## K2NaCuGe4 [Pmmn, No. 59]
PBE results
formation energy from the elements: -0.16 eV per atom

## ordered Ba0.5Sr0.5S2 [C2/m, No. 12]
r²SCAN+rVV10 results
calculated density: 3.51 g/cc
decomposition energy (negative if stable): 124 meV atom⁻¹
atomisation energy per atom: 4.33 eV per atom

## Ti5Mo5Ge2B4 [Cm, No. 8]
PBEsol results
isochoric thermal pressure coefficient γV at 300 K calculated with PBEsol: 3.81 MPa/K

## LaNiSb [P63/mmc, No. 194], no spin
r2SCAN results
calculated density: 7.42 g/cc
atomisation energy per atom: 4.68 eV per atom
N(EF): 0.337 per eV per atom